DFT results

| Formula | Case | Functional | Remark | C_Q(⁷¹Ga) [MHz] | Quadrupolar asymmetry parameter ηQ |
|---|---|---|---|---|---|
| amorphous InGaZnO4 with a low mass density of 4.75 g cm⁻³ | Ga atom (neighbours O at 1.81, 1.89 and 1.97 Å; H at 1.53 Å; nearest metal In at 3.09 Å; 1.53 Å from the defect) at interstitial H (charge -1; as H on metal; nearest metals Ga at 1.5 Å, Ga at 3.2 Å and In at 4.0 Å) | HSE06 on r2SCAN geometries | such values missed their lab check; a learned potential made the glass; usually not the lowest form at this charge | -38.2 | 0.73 |